Simulation summary

| Formula | Functional | Remark | Harmonic free energy of adsorption at 10 Pa and 200 °C [eV] | Harmonic free energy of adsorption at 10 Pa and 300 °C [eV] | Harmonic free energy of adsorption at 10 Pa and 400 °C [eV] |
|---|---|---|---|---|---|
| CO2 on tetragonal MoSi2(112) with Si termination | rev-vdW-DF2 | this method missed its lab check on binding energies | 0.35 | 0.61 | 0.86 |
| CH3CHCH2 adsorbed on Mo(321) | RPBE//rev-vdW-DF2 | the same calculation in rev-vdW-DF2 missed its lab check on binding energies | 0.40 | 0.67 | 0.93 |
| CO2 adsorbed on the Ru(10-15) surface | optB88-vdW//rev-vdW-DF2 | the same calculation in rev-vdW-DF2 missed its lab check on binding energies | 0.03 | 0.28 | 0.52 |
| Al(C2H5)2Br on Al-terminated gamma-TiAl(110) | rev-vdW-DF2 | this method missed its lab check on binding energies; some starts fell apart, so it may be short-lived | -0.12 | 0.17 | 0.45 |